crystal	space group	case	functional	remark	ballistic conductance per width (Fermi level shifted by -0.2 eV) [G₀/nm]	ballistic conductance per width (Fermi level shifted by -0.1 eV) [G₀/nm]	ballistic conductance per width (Fermi level shifted by +0.1 eV) [G₀/nm]	ballistic conductance per width (Fermi level shifted by +0.2 eV) [G₀/nm]
Re	P63/mmc, No. 194	freestanding 0.63-nm-thick (10-11)-oriented thin film, 6 atomic layers thick, both Re surface layers 0.35 Å above the subsurface layer as cut, current in the [11-2-3] direction at 300 K	PBEsol + non-self-consistent spin-orbit coupling on rescaled r²SCAN geometries	not checked against measurements	6.42	5.89	6.20	7.55